Simulation summary

We ran DFT (LDA) on WV2Si5Ge in C2, no. 5 (remark: doubtful: it includes the strain energy of another functional's geometry) and found that its formation energy referenced to the C222 phases of V2WSi6 and V2WGe6 is 17.15 meV per atom.